DFT results

We ran r²SCAN+rVV10 on the ligand transfer F* + Al(CH3)3 → CH3* + AlF(CH3)2, which hands CH3 to a top Y atom (originally bonded to 8 F) on (010) YF3 (cell area 1.66 nm²) (remark: the saddle may be that of another motion) and found that its transition-state Bader charge of the reacting F atom is -0.89 e, its transition-state Bader charge of the reacting Al atom is 2.41 e and its transition-state Bader charge of the reacting C atom is -0.55 e.
We ran r²SCAN on a freestanding 0.75-nm-thick (111)-oriented thin film of Mo3Al in No. 223 (11 atomic planes, both outermost planes Al, [10-1] transport at 300 K) (remark: not checked against measurements; very sensitive to the Fermi level) and found that its ballistic Landauer conductance per width is 1.91 G₀/nm, its G_ballistic/A is 0.197 ×10¹⁵ S/m², its Sharvin conductance per unit area relative to the bulk value is 0.397 and its electrical conductivity normalized to the bulk value for the same constant relaxation time is 0.104.
When an O atom (bonded to 1 In, 1 Ga and 2 Zn at 1.95 to 2.10 Å) in a-InGaZnO4 (non-defective cell, melt-quench realization 1) is calculated with r²SCAN (remark: such values missed their lab check; a learned potential made the glass), the ¹⁷O quadrupole coupling constant (C_Q) is -1.80 MHz and the quadrupolar asymmetry is 0.77.
When antiparallel BL HfSe2 in the AbC AcB → AbC BaC sliding transition (compressive normal stress of 4 GPa across the layers, letters run bottom to top, capital letters denote anions) is calculated with DFT-LDA (remark: not checked against measurements), the formation energy of a shear domain wall within the FK model is 1.072 eV/nm, the tensile domain wall energy γ_DW from the Frenkel-Kontorova model is 1.681 eV/nm and the tensile domain wall width (Frenkel-Kontorova model) is 4.20 nm.
We ran r²SCAN on an O atom (bonded to 3 Ga; 2.80 Å from the defect) at interstitial H (charge -1; as H on metal; nearest metals Ga at 1.6 Å, Ga at 2.1 Å, Ga at 2.9 Å, Zn at 3.1 Å and Zn at 3.2 Å) in a-GaZnO (Ga:Zn = 2:1) (remark: such values missed their lab check; a learned potential made the glass; usually not the lowest form at this charge; includes a lasting rearrangement of the glass) and found that its ¹⁷O quadrupole coupling constant (C_Q) is 5.17 MHz and its quadrupolar asymmetry is 0.60.
When a single adsorbed copper atom on a pseudomorphic copper double layer supported on Co(0001) is calculated with RPBE (remark: the added element's arrangement is assumed), the shortest interatomic distance to Cu at the top of the lowest hopping barrier is 2.37 angstrom, the height h at the TS of the most favorable hop, above the top atom of the clean surface is 1.90 angstrom, the Bader charge at the transition state of the lowest-barrier hop is 0.05 e and the adatom spin moment magnitude (Hirshfeld) at the lowest-barrier hopping saddle point is 0.03 μB.
When a complex of a vacancy and fluorine at an interstitial site in Ge (net spin moment: 1 μB for charge 0, 2 μB for charge -1) is calculated with DD-r²SCAN (remark: the spin is unsure; from an extrapolated curve; such barriers missed their lab check, and real ones can be far lower), the height of the crossing point above the initial-state minimum in the configuration coordinate diagram, electron capture at q = 0 is 0.33 eV and the classical hole trapping barrier from configuration-coordinate potential energy curves, defect charge -1 before capture is 0.22 eV.
We ran ωB97M-V//r²SCAN+rVV10 on AlMe3 adsorbed on bare β-Si3N4(10-10) (coverage 0.76 per nm², reacted: split into AlCH3 (on N) and 2 × CH3 (on Si), 2 Al-C bonds opened) (remark: not checked against measurements; counts from the monomer, though the vapour can be largely dimers) and found that its reactive chemisorption energy, gas-phase reference (negative = exothermic) is -8.42 eV.
We ran ωB97M-V//ωB97X-D3(BJ) on the process BHI2(g) + e⁻ → BHI(g) + I⁺(g) + 2e⁻ (remark: not checked against measurements) and found that its thermodynamic threshold (T = 0 K) is 13.84 eV.
When Ga2O3 in C2/m (β-gallia-type structure, axes b < c < a, β = 104°) is calculated with r²SCAN, the Bader charge of O (on the site beside 3 Ga) is -1.30 e, the Bader charge of Ga (on the site beside 4 O) is 1.91 e, the Bader charge of Ga (on the site beside 6 O) is 2.00 e and the Bader charge of O (on the site beside 4 Ga) is -1.31 e.
When anatase TiO2 co-doped with 2 Sc on Ti and 2 Cl on O sites per 8 formula units (lowest in energy of the arrangements tried, cell shape and volume relaxed, space group P1, parent anatase cell axes with a ≤ b) is calculated with PBEsol on r²SCAN+rVV10 geometries (remark: this method missed its lab check), the optical dielectric constant along the a axis is 5.35, the high-frequency dielectric constant along b is 5.41 and the ε_∞ along c is 4.42.
We ran HISS on Pt on Hf's site in HfZrO4 in Pc (net spin 0 μB at charge -2 and 1 μB at charge -3, in a metastable form at charge -2) (remark: it has rearranged away from the named sites; one charge is never the lowest (negative U); this method missed its lab check) and found that its ε(−2/−3) − E_v is 4.83 eV and its E_c − ε(−2/−3) is 1.67 eV.
We ran scalar-relativistic r²SCAN on the P + Ar system (two neutral atoms in free space) (lowest-energy state found, ratio of the interatomic potential to the unscreened nuclear repulsion) (remark: not checked against measurements) and found that its screening function at an interatomic distance of 1.6 Å is 0.00295, its screening function at an interatomic distance of 1.8 Å is 0.00179, its screening function at an interatomic distance of 2 Å is 0.00130, its screening function at an interatomic distance of 2.2 Å is 0.00114, its screening function at an interatomic distance of 2.4 Å is 0.000708 and its screening function at an interatomic distance of 2.6 Å is 0.000421.
When an unsupported 6-cation-layer ZrO2 (110) slab cleaved from the tetragonal P42/nmc phase (orientation given for a 3.6 × 3.6 × 5.2 Å bulk cell, each surface carrying 1 adsorbed NH3 per 26 Å²) is calculated with PBEsol on r²SCAN+rVV10 geometries (remark: not checked against measurements; it may have no barrier to the lower form; sensitive to the arrangement of H; only metastable), the absolute vacuum-level difference between the two surfaces is 0.04 eV.
When GaMe3 adsorbed on bare TiN(100) (coverage 0.86 per nm², intact) is calculated with vdW-DF2 (remark: the same calculation in r2SCAN+rVV10 missed its lab check), the adsorbate binding energy E_b (more negative = stronger binding) is -0.80 eV.
We ran HSE06 on r²SCAN geometries on an O atom (bonded to 1 In and 3 Zn; 3.63 Å from the defect) at an O vacancy (charge +2; the missing O was bonded to 1 In and 4 Zn; nearest metals Zn at 2.0 Å, Zn at 2.0 Å, In at 2.3 Å, Zn at 2.8 Å and Zn at 2.9 Å) in a-InZnO (In:Zn = 1:3) (remark: such values missed their lab check; a learned potential made the glass) and found that its ¹⁷O quadrupole coupling constant (C_Q) is 3.07 MHz.
When the aqueous cleavage of the P-O bond of [PH(O)2-OCH2CH3]⁻ by OH⁻ (associative pathway, 3 additional explicit waters, etchant concentration 1 mol/L) is calculated with PBE0-D3(BJ)/SMD//B3LYP-D4 (remark: this method missed its lab check; the change with temperature is unreliable; continuum solvation is poor at so high a charge), the log10 of the per-bond transition state theory rate in s⁻¹ at 80 °C in 1 M etchant is -6.6.
We ran LC-ωPBE on an N(Si)2 dangling-bond defect near the interfaces of Si3N4 with the polar faces of Al0.25Ga0.75N (2.7 Å into the amorphous Si3N4 from interface 1, the metal face, (0001), of Al0.25Ga0.75N against Si3N4, total charge 0, reaction: N• + H2 → N-H + H) (remark: one path at one site in one model; the dangling bond's spin starts on another atom; the released atom ends up bonded, not free; more than one step, with one saddle converged; not checked against measurements) and found that its forward activation energy is 0.31 eV and its reverse reaction barrier is 2.09 eV.
We ran RPBE on r²SCAN geometries on silver replacing niobium in Nb2N in No. 162 (remark: not checked against measurements) and found that its solution energy of Ag relative to bulk Ag and bulk Nb is 3.18 eV.
When tungsten replacing silicon in TaSi2 in No. 180 is calculated with LAK + defect scattering theory (remark: not checked against measurements), the direction-averaged residual resistivity per atomic percent in the dilute limit is 67.7 μΩ cm per at.%.
We ran detailed balance with unit sticking on RPBE//rev-vdW-DF2 on PF3 on Rh(211) (remark: the same calculation in rev-vdW-DF2 missed its lab check on binding energies) and found that its lg(k_des/s⁻¹) at T = 200 °C is 2.8, its lg(k_des/s⁻¹) at T = 300 °C is 5.2 and its lg(k_des/s⁻¹) at T = 400 °C is 6.8.
When the gas-phase reaction AlMe2Et → AlMeEt + Me is calculated with CCSD(T)//PBE0-D3(BJ) (remark: not checked against measurements), the bond dissociation energy at 298 K (as an enthalpy) is 343.7 kJ mol⁻¹.
We ran HISS on O at an interstitial site in amorphous In-Zn oxide (In:Zn = 1:1 at. ratio) (site forming a peroxide O–O dimer in charge state 0, first O bound to In (2.16 Å) and In (2.16 Å), second to Zn (2.01 Å) and In (2.23 Å)) (remark: a learned potential made the glass; not checked against measurements, and a related check on crystals missed; a single hole may be bound too weakly; one site in one model) and found that its E_c − ε(0/−1) is -0.02 eV, its E_c − ε(−1/−2) is 1.70 eV, its acceptor ionization energy (0/−1) is 2.99 eV and its ε(−1/−2) − E_v is 1.27 eV.
We ran r²SCAN+rVV10 on atomic Br adsorbed on Ru(0001), with a quarter layer of O in hcp hollows (2×2) (coverage of 0.99 × 10¹⁴ cm⁻²) and found that its surface deformation energy is 0.12 eV, its interaction energy of the strained adsorbate and surface in the distortion/interaction analysis is -3.45 eV, its ΔE_c,nl on adsorption (nonlocal dispersion term) is -0.26 eV, its change in vibrational zero-point energy (ZPE) due to adsorption is 0.02 eV and its highest-frequency harmonic mode of the adsorbate is 219 cm^-1.
We ran LAK ΔSCF on r²SCAN geometries on an In atom (neighbours O at 2.11, 2.14, 2.14, 2.23 and 2.25 Å; nearest metal In at 2.96 Å; 3.76 Å from the defect) at an O vacancy (charge +2; the missing O was bonded to 4 In and 1 Ga; nearest metals Ga at 2.2 Å, In at 2.2 Å, In at 2.4 Å, In at 2.5 Å and In at 2.6 Å) in a-InGaO (In:Ga = 3:1) (remark: not checked against measurements; a learned potential made the glass; includes a lasting rearrangement of the glass; without the cell's charged background, about 0.2 eV higher per unit of positive charge) and found that its In 3d core-level binding energy shift relative to the In average in the defect-free film is 0.48 eV.
We ran r²SCAN+rVV10 on the reaction AsH3(g) → AsH2* + H* (dissociative adsorption; AsH2 goes to the In atom and H to the P atom) at two bonded surface atoms (bare In and bare P) on bare InP(110) (simulation cell of area 1.47 nm²) (remark: charges from the smooth valence density) and found that its transition-state Bader charge of the reacting phosphorus atom is -0.78 e, its transition-state Bader charge of the reacting indium atom is 0.87 e, its transition-state Bader charge of the reacting arsenic atom is 0.29 e and its transition-state Bader charge of the reacting hydrogen atom is 0.03 e.
When tungsten at an interstitial site in hexagonal BN is calculated with r²SCAN+rVV10 (remark: the spin is unsure; a lower state may be missing), the local magnetic moment on the W atom in charge state +1, within its PAW sphere is 0.91 μB.
We ran PBEsol on HSE06 geometries on an oxygen divacancy in monoclinic HfO2 (charge -1, spin 1/2, on the O site with 4 Hf at a mean 2.20 Å and the O site with 4 Hf at a mean 2.20 Å, about Ci symmetry, nucleus: Hf with 7 O at 2.04 to 2.24 Å, 4.05 Å from the atom with the most spin, mean of 2 alike) and found that its local spin population from Voronoi analysis is 0.003 electrons.
When ZrO2 in the tetragonal P42/nmc structure with Zn replacing 3.12% of the cations, charge-balanced by vacancies on 1.56% of the O sites (ε_xx = ε_yy = +2% referred to the polar phase's (111) plane, this phase's own lowest-energy orientation, one SQS realization, Zr31ZnO63) is calculated with r²SCAN+rVV10 (remark: the tetragonal cell is distorted, and is tetragonal only on average), the cell volume normalized per cation site is 34.19 Å³ and the mean in-plane stress (tensile positive) is 2.5 GPa.
When layered hexagonal Zn0.67Mg0.33O with Sn donors on 2.08% of the cation sublattice and compensating metal-site vacancies on 2.08% of it, flat layers imposed (unstressed, disorder represented by a single Zn30Mg16SnO48 quasirandom cell) is calculated with r²SCAN+rVV10, the Bader charge of Zn (average) is 1.30 e, the Bader charge of Mg (average) is 1.74 e, the Bader charge of Sn (average) is 2.46 e and the Bader charge of O (average) is -1.45 e.
We ran optB88-vdW//rev-vdW-DF2 on Al(CH3)* → Al* + CH3* on Cu(111) (remark: the same calculation in rev-vdW-DF2 missed its lab check) and found that its barrier height from the adsorbed reactant to the transition state is 1.49 eV.
We ran scalar-relativistic r²SCAN on the Si + Sc system (two neutral atoms in free space) (different orbitals for different spins, lowest state found) and found that its total spin squared ⟨S²⟩ at an interatomic distance of 0.45 Å is 0.75, its total spin squared ⟨S²⟩ at an interatomic distance of 0.5 Å is 0.76, its total spin squared ⟨S²⟩ at an interatomic distance of 0.6 Å is 0.76, its total spin squared ⟨S²⟩ at an interatomic distance of 0.7 Å is 0.76, its total spin squared ⟨S²⟩ at an interatomic distance of 0.8 Å is 8.80 and its total spin squared ⟨S²⟩ at an interatomic distance of 0.9 Å is 8.81.